First-principles data

* gaseous RhBr, name: rhodium monobromide: ωB97M-V//ωB97X-D3(BJ) (remark: not checked against measurements) VEA 1.52 eV, adiabatic EA 1.59 eV, anion vertical detachment energy 1.59 eV
* the first intermediate in the aqueous cleavage of the Si-O bond of SiF3-OSi(OSiH3)3 (a cluster model of SiO2) by HF with H3O⁺, 3 further explicit waters, etchant at 1 mol/L, its parts already together, associative path; at this point: adduct: ωB97M-V/SMD//B3LYP-D4 Wiberg bond index (WBI) for the Si-O bond to the departing group 0.67, charge of the central Si in Knizia's intrinsic atomic orbital scheme 2.05 e, IAO atomic charge on the departing O atom -1.01 e
* otherwise H-covered Ge(001)-2×1, with its top layer of Si, band of the rock of SiH2 bonded to two Ge (one mode per cell) at the reacting site before the step Cl* + H* → HCl(g) (with both atoms from the first of two neighbouring top atoms that aren't dimerised (SiH-Cl and SiH-H); each site atom also has an outer H), 2.6 nm² cell: PBEsol (remark: not checked against measurements; rough, from few k-points) integrated IR absorption intensity per cell, summed over both in-plane polarisations 65 km/mol
* gas-phase ion-pair formation e⁻ + Ge(NHMe)(NEtMe) → Ge(NEtMe)⁻ + NHMe⁺ (rearranged) + e⁻: B2GP-PLYP-D3(BJ)//ωB97X-D3(BJ) (remark: not checked against measurements; a ground state's spin is unsure) thermodynamic energy threshold E_thr at 0 K 8.99 eV
* β-Si₃N₄ in P6₃/m, no. 176, C–O defect pair (C_Si–O_N), charge +1, Cs symmetry, local vibrational mode: the 2nd highest of 3: r2SCAN fraction of the mode's kinetic energy localized on the defect's C atom 0.60, mode kinetic energy fraction on N at 1.41 Å from the defect C atom (higher value of 2 such neighbors) 0.10, fraction of the mode's kinetic energy on an N atom 1.41 Å from the defect's C (smaller fraction of 2 such atoms) 0.10, normalized kinetic energy distribution (KED) weight in the mode for a neighboring N atom 1.38 Å away from the defect's C 0.04, angle between the c axis and the displacement of the defect C atom 1 °
* transfer of one CH₃ group from adsorbed Al(Me-amd)(CH₃)₂ to the Al/Ni-terminated NiAl(110) surface to leave adsorbed Al(Me-amd)(CH₃), Me-amd: N,N'-dimethylacetamidinate: optB88-vdW//rev-vdW-DF2 (remark: this method puts whole depositions too far uphill) reaction energy with each species adsorbed separately 0.18 eV
* helium–thallium neutral-atom pair in isolation, lowest electronic state found, relative to the separate atoms: scalar-relativistic r2SCAN (remark: not checked against measurements) interaction potential at an internuclear distance of 0.1 Å 9838.6 eV, interaction potential at an internuclear distance of 0.125 Å 6696.9 eV, interaction potential at an internuclear distance of 0.15 Å 4760.7 eV, interaction potential at an internuclear distance of 0.2 Å 2646.0 eV, interaction potential at an internuclear distance of 0.25 Å 1634.4 eV, interaction potential at an internuclear distance of 0.3 Å 1085.0 eV
* conversion of adsorbed CHCCHCCCHCHO and adsorbed oxygen into adsorbed CHCCHCCCHCO and adsorbed OH on Ru(10-11): rev-vdW-DF2 (remark: not checked against measurements) reaction energy with each species adsorbed separately -0.02 eV
* surface reaction AlH₃Br* → AlH₂Br* + H* on the Al-terminated γ-TiAl(110) surface: r2SCAN+rVV10//rev-vdW-DF2 (remark: this method puts whole depositions too far uphill; a bond is so stretched that an adsorbate may be little more than its pieces; the slab's lower magnetic state isn't used) reaction energy with each species adsorbed separately -0.32 eV
* a single Mo adatom on one layer of pseudomorphic Zn on Cu(111): PBEsol (remark: not checked against measurements; functionals disagree on its spin; the added element's arrangement is assumed) E_d (hopping, easiest direction) 0.438 eV
* uncovered (111) face of rhodium, Si atom (in SiH; bonded to H, and to 3 Rh of the surface) of reacted SiH4 (split into SiH (on Rh) and 3 × H (on Rh)), coverage 1.01 per nm²: PBEsol ΔSCF on r2SCAN+rVV10 geometries (remark: its lab check passed, but had no case like this; other products may be lower) binding energy E_b of the silicon 2p3/2 level with respect to the Fermi energy after calibration to one experimental line 99.27 eV
* Ir(111) with 1.0 O per nm² on its terrace, etch step *IrO + *O → IrO2(g) (the Ir is an adatom, and takes O from the terrace), 1.02 nm² cell: RPBE//r2SCAN+rVV10 (remark: not checked against measurements; the open-shell product is less sure) reaction energy including product desorption 3.04 eV, E_des(product) 2.53 eV
* N on O's site in amorphous In-Ga-Zn oxide (In:Ga:Zn = 1:4:1), at an O site originally bonded to Ga at 1.85 Å, Ga at 1.90 Å, Ga at 2.13 Å, Zn at 2.20 Å, Fermi level at the conduction band minimum, against ½N2 and ½O2: HSE06 (remark: a learned potential made the glass; not checked against measurements, and a related check on crystals missed; one site in one model; includes a lasting rearrangement of the glass) energy required to form the defect in charge state +1 5.31 eV
* D022-TiGa₃, r2SCAN structure: r2SCAN resistivity–mean free path product for transport along a, constant-λ approximation 14.0 ×10⁻¹⁶ Ω m², product of bulk resistivity and electron mean free path for current along c, with constant mean free path 15.1 ×10⁻¹⁶ Ω m², resistivity scaling figure of merit ρλ (constant-λ approximation, from orientation-averaged σ) 14.3 ×10⁻¹⁶ Ω m²
* amorphous HfO2 with 6.7 OH per nm², reaction [C6H6N]* + HfCp2Cl2 → Cl* + [C6H6N]Hf(C5H5)2Cl (HfCp2Cl2 = dichlorobis(cyclopentadienyl)hafnium) at a full inhibitor layer of aniline (bound by aniline + OH* → C6H6N* + H2O; 4.2 per nm²), 1.19 nm² cell, gas at 10 Pa: transition-state theory on r2SCAN+rVV10 (remark: not checked against measurements; one patch of a glass that a learned potential made; with estimated vibrations) Arrhenius activation energy referenced to the adsorbed state at 250 °C 2.21 eV, log10 of the pre-exponential factor for the reaction from the adsorbed state in s⁻¹ at 250 °C 13.4, log10[k(250 °C)/s⁻¹] for the adsorbed precursor state reacting -7.9, log10 k_r (reverse reaction, k_r in s⁻¹) at 250 °C -6.2, Arrhenius desorption energy E_des of the gaseous product, T = 250 °C 1.05 eV, log10(A_des / s⁻¹) for the gaseous product at 250 °C 17.9
* amorphous In-Ga-Zn-O (In:Ga:Zn = 2:1:1), In atom (bonded to 5 O; to 6 O without the defect; 3.83 Å from the defect) at interstitial H (charge -1; as H on metal; nearest metals In at 1.7 Å, Zn at 2.3 Å, Ga at 3.0 Å, In at 3.4 Å and In at 3.4 Å): r2SCAN (remark: not checked against measurements; a learned potential made the glass; usually not the lowest form at this charge; without the cell's charged background, about 0.2 eV higher per unit of positive charge; with the core hole its sign may differ) In 1s binding energy shift in the initial-state approximation, relative to the In mean in the pristine film -0.26 eV, initial-state In 1s core-level shift (CLS) from the same atom's binding energy in the pristine structure -0.01 eV
* InGaZnO₄ quenched into the amorphous state at 270 K ps⁻¹, O atom (bonded to 1 In, 1 Ga and 1 Zn at 1.84 to 2.13 Å) (the higher in coupling of 2 such), defect-free, quenched sample 5: r2SCAN with semicore states (remark: such values missed their lab check; a learned potential made the glass) ¹⁷O quadrupole coupling C_Q (eQV_zz/h) 5.54 MHz
* PtSbSe in P213, r2SCAN structure: r2SCAN+SOC G/A (ballistic) across (001) 0.343 ×10¹⁵ S/m², G/A (ballistic) across (110) 0.330 ×10¹⁵ S/m², G/A (ballistic) across (111) 0.335 ×10¹⁵ S/m²
* W substituting for Al at the Σ5 (310)[001] symmetric tilt grain boundary in CsCl-type RuAl, one solute atom per 0.84 nm²: r2SCAN (remark: not checked against measurements) solute segregation energy to the energetically preferred site from a substitutional site in bulk RuAl (negative if bound) 0.47 eV
* amorphous In-Ga-Zn-O (In:Ga:Zn = 2:1:2), In atom (neighbours O at 2.08, 2.13, 2.15, 2.18, 2.21 and 2.44 Å; nearest metal Zn at 3.09 Å; 4.77 Å from the defect) at an O vacancy (charge +1; the missing O was bonded to 3 In; nearest metals In at 2.1 Å, In at 2.2 Å, In at 2.6 Å, In at 3.3 Å and Zn at 3.5 Å): r2SCAN (remark: a learned potential made the glass; this form is never the stable one in HSE06) spin-up minus spin-down s-electron count in the atomic PAW sphere 0.002 electrons, p component of the local spin magnetization in the PAW sphere 0.001 electrons, d contribution to the atomic spin moment inside the PAW sphere 0.000 electrons
* Ga₂O₃ (amorphous), H atom (of a hydroxyl; nearest O at 1.044 and 1.43 Å; its O has Ga at 1.84 Å (which has 4 O), Ga at 1.94 Å (3 O)) at interstitial H (charge -1; as a hydroxyl; nearest metals Ga at 2.5 Å, Ga at 2.6 Å, Ga at 2.6 Å, Ga at 2.7 Å and Ga at 3.0 Å): r2SCAN (remark: such values missed their lab check, which had only other elements; a learned potential made the glass; metals trap two of the electrons, and in HSE06 such forms are almost never as stable as charge +1) ²H QCC (C_Q) 0.117 MHz, η_Q 0.11
* gaseous CrO2Cl, name: chlorodioxochromium: ωB97X-D3(BJ) Hirshfeld charge on Cr 0.77 e, Hirshfeld partial charge on each oxygen atom -0.30 e, Hirshfeld charge on Cl -0.18 e, Hirshfeld spin on Cr 1.15, Hirshfeld spin population per O atom -0.07, Hirshfeld spin on Cl 0.00
* two layers of pseudomorphic Nb on Mo(110): PBEsol (remark: the added element's arrangement is assumed) electron work function 4.76 eV
* Mo₂CoB₂ in Immm, no. 71: RPBE (remark: not checked against measurements) G/A (ballistic) across (111) 0.694 ×10¹⁵ S/m², average Sharvin conductance per unit area over all plane orientations 0.677 ×10¹⁵ S/m²
* *CH₃C → *CH₂C + *H on theta-CuAl₂(001) (Al-terminated): r2SCAN+rVV10//rev-vdW-DF2 (remark: not checked against measurements) reaction energy with each species adsorbed separately 0.73 eV
* H-terminated 4H-SiC(0001) (one H per surface Si atom), etch step (*C)2SiH2 + H(g) → (*C)SiH3 + *C• (H• breaking the Si-C back bond, from the Si side; once the site has reacted with 1 H2), 0.98 nm² cell: transition-state theory on r2SCAN+rVV10 (remark: this method missed its lab check on barriers; a lower path may exist; on the hexagonally stacked one of this polytype's two terraces; semilocal DFT tends to lower or remove radicals' barriers) log10 of the forward rate per vacant site (s⁻¹) from the gas at a reactant partial pressure of 1 Torr and 25 °C 4.8, log10 of the forward rate per vacant site (s⁻¹) from the gas at a reactant partial pressure of 1 Torr and 250 °C 5.0, log10 of the forward rate per vacant site (s⁻¹) from the gas at a reactant partial pressure of 1 Torr and 600 °C 5.2
* gas-phase dissociative ionization e⁻ + BMe2(OiPr) → BMe(OiPr)⁺ + CH3 + 2 e⁻: ωB97M-V//ωB97X-D3(BJ) (remark: not checked against measurements) thermodynamic energy threshold E_thr at 0 K 9.72 eV
* As₂Se₃ in C2/m, no. 12, As-site Cu (Cu_As), on the 4i site with 6 Se neighbours at a mean 2.68 Å: r2SCAN+rVV10 with HSE06 band edges (remark: less sure for a partly filled d or f shell; this method missed its lab check) (-/0) CTL above the VBM 0.23 eV, (-/0) CTL below the CBM 0.84 eV, (2-/-) CTL above the VBM 0.59 eV, (2-/-) CTL below the CBM 0.47 eV
* freestanding (101)-oriented ZrO₂ thin film 8 cation layers thick, cut from the ferroelectric orthorhombic Pca2_1 phase, polar axis c, at +3% biaxial strain, with 1 × (OH⁻ added on the positive face and H⁺ added on the negative face) per 39 Å² cell: r2SCAN+rVV10 (remark: not checked against measurements) average bond distance in metal layer 7 counting from the positively polarised surface 2.157 Å, average bond distance in metal layer 8 counting from the positively polarised surface 2.076 Å
* gas-phase reaction Rh(CH2CHCHCH2)Cp → Rh(CH2CHCHCH2) + Cp: a collision-limit estimate on r2SCAN-D4//PBE0-D3(BJ) with Lindemann falloff (remark: not checked against measurements) log₁₀ k_ub (s⁻¹), upper bound at T = 300 °C and p(N₂) = 100 Pa -18.2
* Σ35 (513)[11-2] symmetric tilt grain boundary in bcc Ta: r2SCAN (remark: not checked against measurements; may depend on the cell's size) work of separation (W_sep) 4.07 J/m²
* acetylacetone (enol) adsorbed on amorphous SiO2 with 4.1 Si-CH3 per nm², coverage 0.69 per nm², intact: ωB97M-V//r2SCAN+rVV10 (remark: not checked against measurements; one small patch, and a learned potential made the glass; at best metastable, as a reacted form is lower in r2SCAN+rVV10) adsorption energy E_ads (negative = exothermic) -0.79 eV